Task: estimate the r2SCAN+rVV10 result for the ligand transfer F* + TiCl4 → Cl* + TiFCl3, which hands Cl to a top Ga atom (originally bonded to 3 F and 2 O) on fluorinated beta-Ga$_2$O$_3$(010), 11.6 F/nm² (periodic surface cell, 1.37 nm² in area) (remark: the surface is metastable, as it has a lower form).
Answer: d_Cl-Ga (new bond, product) 2.35 Å

Q: What does r2SCAN+rVV10 give for the ligand transfer F* + SiCl4 → Cl* + SiFCl3, which hands Cl to a top Ga atom (originally bonded to 5 F) on (01$\bar{1}$2) GaF$_3$ at the fivefold site (periodic surface cell, 2.01 nm² in area)?
A: The d_Cl-Ga (new bond, product) is 2.53 Å.